[r2SCAN+rVV10] slab model of the orthorhombic Pbcn Hf0.5Zr0.5O2 (111) surface (free-standing, 5 cation layers), indexed on a 4.9 × 5.7 × 5.2 Å cell, Hf and Zr in alternate planes, in-plane lattice relaxed, with areas as cut, bare (remark: this method missed its lab check; the film left that phase as it relaxed, and what it became depends on the search): interlayer relaxation between cation layers 1 and 2 relative to the bulk (numbered from the surface, averaged over both faces) = 15.2 %, interlayer relaxation between cation layers 2 and 3 relative to the bulk (numbered from the surface, averaged over both faces) = 15.6 %
[r2SCAN+rVV10] antipolar Pbca HfO2 (001) slab in vacuum (6 cation layers), indexed on a 10.0 × 5.2 × 5.0 Å cell, at +3% biaxial strain, bare (remark: this method missed its lab check; it may have no barrier to the lower form; only metastable): interlayer relaxation between cation layers 1 and 2 relative to the bulk (numbered from the surface, averaged over both faces) = 1.4 %, interlayer relaxation between cation layers 2 and 3 relative to the bulk (numbered from the surface, averaged over both faces) = 2.4 %, interlayer relaxation between cation layers 3 and 4 relative to the bulk (numbered from the surface, averaged over both faces) = 2.6 %
[r2SCAN+rVV10] isolated slab of 6 cation layers cut parallel to the (-201) plane of β-Ga2O3 (space group C2/m), indexed on a 12.2 × 3.0 × 5.8 Å cell, 2×1 cell, with 2 × (O added as a peroxide) on each face per 45 Å² cell (remark: not checked against measurements): interlayer relaxation between cation layers 1 and 2 relative to the bulk (numbered from the surface, averaged over both faces) = 12.5 %, interlayer relaxation between cation layers 2 and 3 relative to the bulk (numbered from the surface, averaged over both faces) = -2.2 %, interlayer relaxation between cation layers 3 and 4 relative to the bulk (numbered from the surface, averaged over both faces) = 1.8 %
[r2SCAN+rVV10] free-standing (110)-cut membrane of rutile-structured GeO2 (P42/mnm) comprising 4 cationic layers, 2×1 cell, with 1 × (3 O replaced by 2 N) on each face per 36 Å² cell (remark: not checked against measurements): interlayer relaxation between cation layers 1 and 2 relative to the bulk (numbered from the surface, averaged over both faces) = -0.1 %, interlayer relaxation between cation layers 2 and 3 relative to the bulk (numbered from the surface, averaged over both faces) = 0.1 %